Crystal; Space group; Case; Theory; Principal ⁹Be hyperfine coupling smallest in magnitude [MHz]; ⁹Be hyperfine eigenvalue with the intermediate magnitude [MHz]; Principal ⁹Be hyperfine coupling largest in magnitude [MHz]
beta-Ga2O3; C2/m; Be on Ga's site next to interstitial H, charge +1, spin 1/2, on the Ga site with 4 O at a mean 1.84 Å, about C1 symmetry, nucleus: Be with 4 O at 1.58 to 1.79 Å, part of the defect, 1.73 Å from the atom with the most spin; hybrid DFT (HSE06); 0.41; 3.79; 4.22